Q: What does DFT (r2SCAN) give for the (100) surface of LaCuO3 (P21/c) (12.8 Å film)?
A: The electron affinity χ is 3.11 eV.

Task: estimate the hybrid DFT (HSE06) result for the (1 0 1) face of LiS2Y (I41/amd, #141) (9.7 Å thick layer).
Answer: electron affinity χ 3.09 eV

Q: What does optB86b-vdW give for the (1 0 0) face of F4Tl2Zn (I4/mmm, #139) (10.3 Å thick layer)?
A: The electron affinity χ is 3.15 eV.

Q: What does DFT (r2SCAN) give for a 2D slab of PbSSeSn (Pm, #6) (thickness of 2 layers) (remark: doubtful)?
A: The electron affinity χ is 5.03 eV.

Q: What does optPBE-vdW give for the (1 0 0) face of As2Ga2InSb (I-4m2, #119) (10.5 Å thick layer)?
A: The electron affinity χ is 4.37 eV.

Q: What does DFT (PBEsol) give for the (11-20) face of AuPSr (P-6m2, #187) (4.3 Å thick layer)?
A: The electron affinity χ is 2.82 eV.

Task: estimate the DFT (r2SCAN) result for the (110) surface of Mg2ZnN2 (I4/mmm) (6.6 Å film).
Answer: electron affinity χ 3.23 eV

Q: What does hybrid DFT (HSE06) give for the (1 1 0) face of Br6Cs2Mn (Fm-3m, #225) (11.2 Å thick layer)?
A: The electron affinity χ is 5.82 eV.

Task: estimate the DFT (r2SCAN) result for the (10-10) surface of SrSn2Se3 (P-3m1) (11.1 Å film).
Answer: electron affinity χ 4.18 eV

Task: estimate the r2SCAN+rVV10 result for a 2D slab of Pt2S2Se4Zr (Cm, #8) (1L) (remark: doubtful).
Answer: electron affinity χ 4.81 eV

Task: estimate the r2SCAN+D3(BJ)+SOC result for the (11-20) face of Al2AsSb (P3m1, #156) (10.4 Å thick layer).
Answer: electron affinity χ 3.81 eV

Q: What does PBEsol+D3(BJ) give for the (0 1 0) face of Al2GaInP2Sb2 (Cm, #8) (10.4 Å thick layer)?
A: The electron affinity χ is 3.78 eV.

Q: What does HISS give for the (11-20) face of NaO (disodium peroxide) (P63/mmc, #194) (9.2 Å thick layer)?
A: The electron affinity χ is 0.92 eV.

Task: estimate the r2SCAN+SOC result for the (10-10) face of beta-strontium carbodiimide (6.8 Å thick layer).
Answer: electron affinity χ 2.83 eV

Task: estimate the LAK result for a 2D slab of At2Pb (R-3m, #166) (1L).
Answer: electron affinity χ 3.68 eV

Q: What does HSE12 give for the (100) surface of Ag3PSe4 (Pmn21) (3.9 Å film)?
A: The electron affinity χ is 3.62 eV.

Q: What does hybrid DFT (HSE06) give for the (1 0 1) face of rutile stannic oxide (P42/mnm, #136) (8.0 Å thick layer)?
A: The electron affinity χ is 6.01 eV.
In the lab, SnO2 (P42/mnm) shows an electron affinity of 4.8 eV.

Q: What does HSE12s give for a sheet of CdBr2 (P63mc) (2 layers)?
A: The electron affinity χ is 3.76 eV.

Task: estimate the DFT (r2SCAN) result for the (11-20) face of AlGeP (P3m1, #156) (9.8 Å thick layer).
Answer: electron affinity χ 4.67 eV

Q: What does r2SCAN+D3(BJ) give for a sheet of Te2Se (R3m) (1 layer) (remark: doubtful)?
A: The electron affinity χ is 4.92 eV.

Q: What does DFT (PBEsol) give for the (0 1 0) face of CdHg2Se5Zn2 (Imm2, #44) (4.2 Å thick layer)?
A: The electron affinity χ is 3.97 eV.

Task: estimate the rMS-RPBEl result for the (100) surface of GaI2 (C2) (12.4 Å film).
Answer: electron affinity χ 3.66 eV

Q: What does DFT (PBEsol) give for a film, in (110) orientation, of Mg2MnS6Sc2 (film thickness ~10 Å, plane indexed on the ordered lattice, O replacing the outermost S atoms)?
A: The electron affinity χ is 3.00 eV.

Q: What does DFT (PBEsol) give for the (11-20) face of O12Sc6Ta (R-3, #148) (9.2 Å thick layer)?
A: The electron affinity χ is 2.00 eV.

Q: What does LAK give for the (1 1 0) face of NbN (niobium mononitride) (I41md, #109) (7.1 Å thick layer)?
A: The electron affinity χ is 2.60 eV.

Q: What does r2SCAN+D3(BJ)-ATM give for the (3 1 1) face of Li2O (lithia) (Fm-3m, #225) (13.8 Å thick layer)?
A: The electron affinity χ is 1.22 eV.

Task: estimate the r2SCAN+rVV10 result for the (010) surface of PbN3Br (Pnma) (8.4 Å film).
Answer: electron affinity χ 3.15 eV

Q: What does DFT (r2SCAN) give for the (1 0 0) face of Mg2S2SeZn (Cmc21, #36) (6.0 Å thick layer)?
A: The electron affinity χ is 2.59 eV.

Q: What does DFT (r2SCAN) give for the (100) surface of Zr2TiGeO8 (Cmmm) (9.9 Å film)?
A: The electron affinity χ is 6.32 eV.

Task: estimate the HSE03 result for the (10-10) face of F6NiSn2 (P-3, #147) (10.1 Å thick layer).
Answer: electron affinity χ 2.90 eV

Q: What does DFT (PBEsol) give for the (1 1 0) face of Hg2STe (I-42d, #122) (8.8 Å thick layer)?
A: The electron affinity χ is 4.51 eV.

Q: What does DFT (r2SCAN) give for the (010) surface of RaAg2SnS4 (I222) (14.5 Å film)?
A: The electron affinity χ is 4.00 eV.